[HSE06 ΔSCF] coherent Si0.5Ge0.5/Si(001) heterostructure with Si0.5Ge0.5 strained to the substrate, Ge atom (bonded to 1 Si at 2.41 Å and 2 Ge at 2.45 to 2.52 Å; 2.1 Å from the defect's centre; 6.2 Å into the Si0.5Ge0.5 from the interface) at a Si vacancy (charge -1; spin moment 1 μB; 4.9 Å into the Si0.5Ge0.5 from the interface) in a stack (remark: atoms' shifts narrowly missed their lab check; one small model of the interface; the mean of any spin-split line): Ge 2p core-level shift (CLS) referenced to the same atom in the defect-free cell = -0.74 eV
[PBEsol ΔSCF on r2SCAN geometries] diamond-cubic germanium, Al_Ge-Bi_Ge complex, at the measured lattice, charge 0, atom: Ge with 1 Al at 2.42 Å and 3 Ge at 2.44 Å, 2.4 Å from the defect (remark: such values missed their lab check; one k-point can split like atoms by about 0.3 eV): ΔE_B(Ge 2p) relative to the perfect crystal = -0.33 eV
[r2SCAN ΔSCF on HSE06 geometries] GeO2-covered Ge(001), Ge atom (bonded to 4 Ge at 2.45 to 2.78 Å; 4.4 Å from the defect's centre; 5.2 Å into the Ge from the interface) at interstitial H (charge -1; 7.8 Å into the Ge from the interface) in a stack (remark: atoms' shifts narrowly missed their lab check; one small model of the interface): Ge 2p core-level shift (CLS) referenced to the same atom in the defect-free cell = -0.77 eV
[PBEsol ΔSCF on HSE06 geometries] HfO2 with an interfacial layer of SiO2 on Si0.75Ge0.25(001) strained to match silicon, Ge atom (bonded to 3 Si at 2.40 to 2.48 Å; 2.0 Å from the defect's centre; 7.4 Å into the Si0.75Ge0.25 from the Si0.75Ge0.25/SiO2 interface at the channel's lower face) at a Si vacancy (charge -1; spin moment 1 μB; 7.3 Å into the Si0.75Ge0.25 from the Si0.75Ge0.25/SiO2 interface at the channel's upper face) in a stack (remark: atoms' shifts narrowly missed their lab check; one small model of the interface; the alloy is an ordered stand-in; the mean of any spin-split line): Ge 2p binding energy shift referenced to the average in the interior of defect-free Si0.75Ge0.25 = -0.85 eV